First-principles data

1. h-BN, N vacancy next to Al on the B site, at the measured lattice, charge 0, spin 1/2, about C2 symmetry, nucleus: N with 3 B at 1.43 to 1.46 Å, 1.43 Å from the atom with the most spin, mean of 2 alike: DD-PBE0 on HSE06 geometries isotropic ¹⁴N hyperfine coupling a 1.91 MHz, axial ¹⁴N hyperfine coupling b (A∥ = a + 2b) 0.84 MHz, quadrupole coupling eQVzz/h of ¹⁴N -0.42 MHz, net spin on the atom (in its Voronoi cell) 0.004 electrons
2. HfB2 (P6/mmm), interstitial Be diffusion: DFT-r2SCAN Bader charge of Be (at the transition state) 1.24 e, magnetic moment of Be (at the transition state) 0 μB, relaxation volume (at the transition state) 10.1 Å³, shortest Be-B distance (at the transition state) 1.73 Å, shortest Be-Hf distance (at the transition state) 2.03 Å
3. In dangling bond (backed by two As and two O) with Si in place of the In near the interface of Al2O3 on In-terminated InAs(001), 1.0 Å inside InAs from interface 1, the cation-terminated top InAs (001) surface capped by Al2O3: DFT-HSE06 (remark: one site in one model; the defect moves or rebonds away from this site) net spin moment (charge state 0) 0.00 μB, length of the Si atom's shortest bond, to O (charge state 0) 1.683 Å, intrinsic atomic orbital (IAO) charge of the Si atom (charge state 0) 0.86 e
4. SiO2 on Si(001) (model 4), Si dangling bond (backed by three O) with added F (charge 0; 4.0 Å into the amorphous SiO2 from the interface; nearest its centre are F at 0.8 Å, Si at 0.8 Å and O at 2.0 Å) in a stack: PBEsol on HSE06 geometries (remark: atoms' shifts narrowly missed their lab check; one small model of the interface) initial-state O 1s binding-energy shift caused by the defect (one atom 3.6 Å from the defect's centre) -0.06 eV, initial-state O 1s binding-energy shift caused by the defect (one atom 3.8 Å from the defect's centre, the lower in value of 2 sorts there) -0.05 eV, initial-state O 1s binding-energy shift caused by the defect (mean over 2 atoms 3.8 Å from the defect's centre, the higher in value of 2 sorts there) 0.06 eV, initial-state O 1s binding-energy shift caused by the defect (mean over 2 atoms 4.0 Å from the defect's centre, the lower in value of 2 sorts there) -0.05 eV, initial-state O 1s binding-energy shift caused by the defect (one atom 4.0 Å from the defect's centre, the higher in value of 2 sorts there) 0.06 eV, initial-state Si 2p binding-energy shift caused by the defect (one atom 4.0 Å from the defect's centre) -0.03 eV
5. gas-phase addition Mo((CH3)3CN)2(N(CH3)2)2 + SiH4 → MoH(SiH3NC(CH3)3)((CH3)3CN)(N(CH3)2)2: ωB97X-D3(BJ) reaction entropy at 298 K and 1 bar -208.2 J/(mol K), zero-point contribution to the reaction enthalpy 20.1 kJ/mol
6. reconstructed OH-terminated amorphous InGaZnO4 surface after OH-to-F exchange at 3.4 nm⁻², recoil ejection of InF from the surface, outward normal recoil of the whole InF group, 4 In-O and 1 In-F bonds to the surface, In 1.99 Å below the highest atom, 1.16 nm² cell at 0 K: r2SCAN molecular dynamics (remark: not checked against measurements; may be off, as the trajectory didn't conserve energy well; it passes close to another atom; a weaker kick sends it skimming sideways, and might free it in the end; a learned potential made the glass; the threshold for a recoil of one of its atoms alone could be quite different) threshold recoil energy (at which the In leaves as InF2(OH)) 8.75 eV
7. a-In-Ga-O (cation ratio In:Ga = 2:1), O atom (bonded to 2 In and 1 Ga; 3.77 Å from the defect) at interstitial H (charge -1; as a hydroxyl; nearest metals Ga at 2.5 Å, In at 2.5 Å, In at 2.9 Å, In at 2.9 Å and Ga at 2.9 Å): LAK on r2SCAN geometries (remark: such values missed their lab check; a learned potential made the glass; metals trap two of the electrons, and in HSE06 such forms are almost never as stable as charge +1; includes a lasting rearrangement of the glass) quadrupole coupling C_Q of ¹⁷O 4.81 MHz
8. amorphous In-Ga-Zn oxide (In:Ga:Zn = 2:1:2), defect-free: r2SCAN with semicore states (remark: such values missed their lab check; a learned potential made the glass) mean size of the quadrupole coupling C_Q of ¹⁷O (mean over 7 quenched samples) 3.24 MHz, mean size of the quadrupole coupling C_Q of ¹⁷O (lowest of 7 quenched samples) 3.04 MHz, mean size of the quadrupole coupling C_Q of ¹⁷O (highest of 7 quenched samples) 3.42 MHz, scatter (1σ) of the mean size of the quadrupole coupling C_Q of ¹⁷O (over 7 quenched samples) 0.15 MHz, mean size of the quadrupole coupling C_Q of ⁶⁷Zn (mean over 7 quenched samples) 21.4 MHz, mean size of the quadrupole coupling C_Q of ⁶⁷Zn (lowest of 7 quenched samples) 19.2 MHz
9. O-modified Ru(0001) (11.9 O nm⁻² added to the bare surface), recoil ejection of O from the surface, topmost O, bonded to 3 Ru atoms of the slab, initial velocity along the outward normal, 0.76 nm² supercell, T = 0 K: r2SCAN molecular dynamics (remark: this method missed its lab check on differences between elements' cohesive energies) threshold recoil energy 5.25 eV, ratio of the threshold recoil energy to the frozen-atom removal energy 1.04
10. Th diffusing along the Ir(111)/TiN(111) CSL interface (Ti termination), lattices matched 16:13 by surface cells, in-plane rotation 13.9°, TiN lattice strained to fit by 0.8% and 0.8%: DFT-r2SCAN (remark: this method missed its lab check; an idealized interface) migration barrier of the pair of substitutional Th and a vacancy on Ir sites (along [-101]) 2.66 eV, migration barrier of the pair of substitutional Th and a vacancy on Ir sites (along [1-21]) 2.66 eV
11. substitutional V on the Ru site in amorphous Ru50Zr50, site average: PBEsol on r2SCAN geometries (remark: the same calculation in r2SCAN missed its lab check; a learned potential made the glass; some hops end in hardly any well; some hops differ from the host atom's; sites were chosen for an easy hop of the host's atom) activation energy of the vacancy hop relative to Ru's own (barrier difference less binding) 0.61 eV
12. amorphous In-Ga-Zn oxide (In:Ga:Zn = 1:1:2), O atom (of those within 4 Å) whose 1s level changes most at an O vacancy (charge 0): r2SCAN ΔSCF (remark: not checked against measurements; a learned potential made the glass; some sites may ionize in a larger cell; some sites aren't minima in HSE06; some sites include a lasting rearrangement of the glass) core-level O 1s binding-energy shift (relative to its element's mean in the defect-free film, mean over the 3 sites where it's bonded to 1 In, 1 Ga and 1 Zn) -0.17 eV, core-level O 1s binding-energy shift (relative to its element's mean in the defect-free film, mean over the 7 sites where it's bonded to 1 In, 1 Ga and 2 Zn) 0.04 eV
13. amorphous In-Ga-Zn oxide (In:Ga:Zn = 2:3:1), O atom (neighbours Zn at 1.89 Å (which has 4 O), Ga at 2.06 Å (5 O), In at 2.12 Å (6 O), In at 2.14 Å (6 O)), defect-free, quenched sample 1, rearranged to a lower form, 1 eV broadening, energy scale calibrated to ZnO's measured peak: r2SCAN with a full core hole (remark: such values missed their lab check; a learned potential made the glass) onset of the O K-edge absorption (where the cross-section reaches 0.25 Mb) 532.29 eV, centroid of the O K-edge absorption (over 528 to 548 eV) 538.96 eV, peak energy of the O K-edge absorption (1st of 4 peaks) 534.5 eV, peak energy of the O K-edge absorption (2nd of 4 peaks) 536.5 eV, peak energy of the O K-edge absorption (3rd of 4 peaks) 539.5 eV, peak energy of the O K-edge absorption (4th of 4 peaks) 542.2 eV
14. Mo substituting for Ni at the Σ11 (113)[1-10] symmetric tilt grain boundary in fluorite NiSi2, one solute atom per 0.72 nm²: DFT-r2SCAN (remark: not checked against measurements) segregation energy from a substitutional site in bulk NiSi2 (negative if bound) (most stable site) -0.71 eV
15. zinc-blende Si0.5Ge0.5, Ag on the Si site, an ordered alloy, charge -2, spin 1/2, about C1 symmetry, nucleus: Si with 4 Ge at 2.39 to 2.41 Å, 2.39 Å from the atom with the most spin: DFT-HSE06 net spin on the atom (in its Voronoi cell) 0.037 electrons, net s spin on the atom (in its PAW sphere) 0.001 electrons, net p spin on the atom (in its PAW sphere) 0.007 electrons, net d spin on the atom (in its PAW sphere) 0.003 electrons
16. bare (111)-oriented copper surface, C atom (bonded to 3 H and N; one of 4 alike) of intact adsorbed W(NtBu)2(NMe2)2, adsorbate coverage of 0.67 per nm²: r2SCAN+rVV10 shortest bond length C-H 1.09 Å, longest bond length C-H 1.10 Å, bond length C-N 1.47 Å, height above the adsorbate-free surface's top heavy atom 2.8 Å